r²SCAN+rVV10 gives O₄SYb (Cmcm, No. 63) a net moment of 0.00 μB per atom.
DFT-r2SCAN gives Li₇O₆Ta (R3, No. 146) a volume of 9.1 Å³ per atom.
r²SCAN with spin-orbit coupling gives Au₄BaPbS₄ (C2, No. 5) a spin splitting at the valence edge in r2SCAN of 16 meV, a Rashba coefficient of the valence edge in r2SCAN of 0.19 eV Å, a share of the valence edge's spins on one axis in r2SCAN of 67 %, an overall share of the valence edge's spins on one axis in r2SCAN of 67 % and a spin splitting at the conduction edge in r2SCAN of 227 meV.
r²SCAN+U gives Fe₂O₅P (P1̄, No. 2) an energy of formation of -2.06 eV per atom.